Simulation summary

At the HISS level, V_C near SiO2/4H-SiC on the polar (0001) and (000-1) faces (0.6 Å into the 4H-SiC from interface 2, the C face, (000-1), of 4H-SiC against SiO2, at a site bonded to 4 Si, Fermi level at the VBM of 4H-SiC, against graphite) (remark: one site in one model; the defect moves or rebonds away from this site; not checked against measurements) shows a formation energy, charge state +2 of 0.84 eV and a formation energy, charge state +1 of 2.52 eV.
At the rev-vdW-DF2 level, Al(Me-amd)Cl adsorbed on Al/Ni-terminated NiAl(110) (Me-amd: N,N'-dimethylacetamidinate) (remark: this method missed its lab check) shows a formation energy relative to Al(s), CH4(g), NH3(g), HCl(g) and H2(g) of 0.69 eV.